Crystal; Symmetry; Case; Functional; Remark; Result
baddeleyite-type hafnium(IV) oxide; -; complex formed by an oxygen monovacancy and zirconium replacing hafnium, net charge +2, at the O lattice position having 3 Hf atoms 2.04 to 2.14 Å away; r2SCAN; "such values missed their lab check, which had only other elements; the frozen core may make Hf's shifts 10 to 20% too large"; "initial-state Hf 4f BE shift vs. pristine bulk (one atom, 2.8 Å from defect center) 0.48 eV; initial-state Hf 4f BE shift vs. pristine bulk (one atom, 3.3 Å from defect center) 0.52 eV; initial-state Hf 4f BE shift vs. pristine bulk (one atom, 4.4 Å from defect center) 0.22 eV"
HfZrO4; Pc; C on O's site next to a vacancy of O, polar orthorhombic phase, Hf and Zr in alternate (001) planes, charge 0, on the O site with 2 Zr at 2.03 to 2.16 Å and 1 Hf at 2.13 Å and the O site with 2 Zr at 2.04 to 2.16 Å and 1 Hf at 2.13 Å; r2SCAN; such values missed their lab check, which had only other elements; initial-state Hf 4f BE shift vs. pristine bulk (one atom, 4.9 Å from defect center) 0.24 eV